DFT results

| crystal | symmetry | case | method | result |
|---|---|---|---|---|
| aluminum indium nitride (Al3InN4) | P-43m | - | SevenNet-l3i5 (machine-learned potential) | volume per atom 12 Å3/atom |
| Ge2InSbTe5 | P3m1 | I substitutional on Te (site 3 of 5), substituted fraction x = 1/20 | r2SCAN meta-GGA | average DOS within approximately ±0.4 eV of the Fermi level 0.280 states/eV per atom |